Simulation summary

| compound | space group | system | method | remark | result |
|---|---|---|---|---|---|
| ZrPd2Ag | P4/mmm | - | DFT-PBEsol | without LO-TO splitting | highest Γ-point phonon frequency 208 cm-1 |
| Mn5Si | P-62m | neutral Mn vacancy (next to 10 Mn and 2 Si), 36-atom cell, Mn-rich | DFT-HSE06 | doubtful: it includes the strain energy of another functional's geometry | E_f 0.44 eV |